ordered Ta<sub>0.625</sub>Nb<sub>0.375</sub>C (P4/mmm, No. 123), Pb<sub>Ta</sub> (site 2 of 2), 1 in 10 | DFT (PBEsol) | electronic density of states near the Fermi level (within about 0.4 eV): 0.338 states/eV per atom
Al<sub>4</sub>Ti<sub>7</sub>NaN<sub>4</sub> (Aem2, No. 39), far pair | DFT (r2SCAN) | electronic density of states near the Fermi level (within about 0.4 eV): 0.384 states/eV per atom
Sn<sub>4</sub>Ag<sub>9</sub>Au<sub>3</sub> (P3m1, No. 156) | r²SCAN+SOC | electronic density of states near the Fermi level (within about 0.4 eV): 0.332 states/eV per atom
BiPt<sub>2</sub>Te<sub>3</sub> (P-3m1, No. 164) | r²SCAN+SOC | electronic density of states near the Fermi level (within about 0.4 eV): 0.363 states/eV per atom
Co<sub>8</sub>N (Fm-3m, No. 225), O<sub>N</sub>, 1 in 4 | r²SCAN+rVV10 | electronic density of states near the Fermi level (within about 0.4 eV): 0.789 states/eV per atom | DOS spin polarization near E<sub>F</sub>: -66.63 % | total magnetization of the cell: 55.12 Bohr magnetons | largest on-site spin moment: 2.061 Bohr magnetons
Nb<sub>2</sub>Zr<sub>2</sub>CN (P4mm, No. 99), neutral Vac<sub>Zr</sub> (next to 1 N), 24-atom cell | r²SCAN+SOC | electronic density of states near the Fermi level (within about 0.4 eV): 0.716 states/eV per atom
L12 Pt3Ag (Pm-3m), Li substituting for Pt, 4.17% Li | DFT (r2SCAN) | electronic density of states near the Fermi level (within about 0.4 eV): 0.800 states/eV per atom
VTi<sub>3</sub>HfN<sub>5</sub> (Cm, No. 8), neutral H<sub>i</sub>, 30-atom cell | DFT (r2SCAN) (remark: doubtful: a missing or small moment may come from starting with too little spin, or none) | electronic density of states near the Fermi level (within about 0.4 eV): 0.382 states/eV per atom
Ag<sub>8</sub>La<sub>2</sub>Ca<sub>2</sub>Si<sub>7</sub>Ge (Imma, No. 74), far pair | HISS | electronic density of states near the Fermi level (within about 0.4 eV): 0.219 states/eV per atom
AlV<sub>3</sub>Zr<sub>2</sub> (R-3m, No. 166), neutral Va<sub>V</sub>, 24-atom cell | hybrid DFT (HSE06) | electronic density of states near the Fermi level (within about 0.4 eV): 0.938 states/eV per atom
CoIr2Ni3GeSi5 (Pmm2) | DFT (PBEsol) | electronic density of states near the Fermi level (within about 0.4 eV): 0.344 states/eV per atom | DOS spin polarization near E<sub>F</sub>: -8.90 % | largest on-site spin moment: 0.464 Bohr magnetons | enthalpy of mixing ΔH<sub>mix</sub> from the Pmm2 end members Co<sub>3</sub>Ni<sub>3</sub>GeSi<sub>5</sub> and Ir<sub>3</sub>Ni<sub>3</sub>GeSi<sub>5</sub>: 8.747 meV per atom
Zr5TiZn4 (P4/mmm) | DFT (r2SCAN) | electronic density of states near the Fermi level (within about 0.4 eV): 0.752 states/eV per atom